Calculated properties

| compound | space group | case | theory | remark | substitution energy [eV] |
|---|---|---|---|---|---|
| IrCuAl2 | Fm-3m, no. 225 | Pb_Al, 1 in 16 | optB88-vdW | doubtful: it includes the strain energy of another functional's geometry | 3.77 |
| cadmium carbodiimide (CdCN2) | R-3m, no. 166 | Sc_Cd, 1 in 13 | LDA | doubtful | -3.83 |